Computed values

An O atom (bonded to 2 In and 2 Zn; 2.44 Å from the defect) at interstitial H (charge -1; as a hydroxyl; nearest metals Zn at 2.6 Å, Zn at 2.6 Å, Zn at 2.6 Å, Ga at 2.7 Å and Zn at 2.7 Å) in amorphous multicomponent oxide with In, Ga and Zn cations in a mole ratio of 1:3:6 was studied in LAK on r2SCAN geometries (remark: such values missed their lab check; a learned potential made the glass; metals trap two of the electrons, and in HSE06 such forms are almost never as stable as charge +1; includes a lasting rearrangement of the glass), where its quadrupole coupling C_Q of ¹⁷O equals 3.60 MHz.
Within r2SCAN, Y_i in amorphous Ti35Al15N50 (relaxed from the largest voids, mean over sites) (remark: a learned potential made the glass) is found to have a Bader charge of Y (at rest) of 1.94 e, a Bader volume of Y (at rest) of 13.1 Å³, a magnetic moment of Y (at rest) of 0 μB and a distance from Y to its nearest atom (at rest) of 2.26 Å.
an N dangling bond (backed by two Si) with added H near the interface of Si3N4 on Si(001) (0.6 Å into the Si from interface 1) was studied in r2SCAN (remark: one site in one model; a lower structure may be missing; the same calculation in HSE06 missed its lab check), where its binding energy (positive if bound) relative to a free H atom (charge 0 before and after) equals 3.88 eV, its binding energy (positive if bound) relative to a free H atom (Fermi level at the VBM of Si) equals 3.88 eV, its binding energy (positive if bound) relative to a free H atom (Fermi level at mid-gap of Si) equals 3.66 eV and its binding energy (positive if bound) relative to a free H atom (Fermi level at the CBM of Si) equals 3.28 eV.
The ligand transfer F* + SiCl4 → Cl* + SiFCl3, which hands Cl to a top Al atom (originally bonded to 5 F; already with 1 Cl in place of as many F) on α-AlF3(01-12) at the pentacoordinated surface site (1.92 nm² cell) was studied in r2SCAN+rVV10, where its zero-point correction to the adsorption energy before reaction equals 0.03 eV.
Within r2SCAN, NbAl3 in I4/mmm (D022 structure, in biaxial tension in (100), equal strains in the plane, free along its normal) is found to have a mean in-plane true stress (at 0.8% biaxial strain) of 2.23 GPa, a mean in-plane true stress (at 2% biaxial strain) of 5.27 GPa, a mean in-plane true stress (at 4% biaxial strain) of 9.61 GPa, a mean in-plane true stress (at 6% biaxial strain) of 13.1 GPa and a mean in-plane true stress (at 8% biaxial strain) of 15.7 GPa.
Within RPBE//rev-vdW-DF2, C–H bond scission in C5H6* to give C5H5* and H* on Pt(111) (remark: not checked against measurements) is found to have a reaction energy (each species adsorbed separately) of -0.01 eV.
Ga2Se3 (monolayer, structure type α-In2Se3) (at +2% biaxial strain, in a form with both metals fourfold, on the polar form's lattice) was studied in r2SCAN (remark: not checked against measurements), where its energy relative to the polar form equals -25.63 meV per 5-atom cell.
thermal ALD of Ir on Ir(111) from Ir(hfac)(CO)2, then O2, then CH3OH (doses: 10 Pa for 2 s then 100 Pa for 10 s then 100 Pa for 10 s, with 5 s purges, hfac: hexafluoroacetylacetonate) was studied in a mean-field microkinetic model on r2SCAN+rVV10//rev-vdW-DF2 (worse than guessing on published processes) (remark: this model missed its lab check; the model has no sink for the precursor's carbon, so any that stays limits growth; self-limited growth, with solid C favoured), where its net Ir growth per cycle (200 °C) equals 0.23 atoms/nm².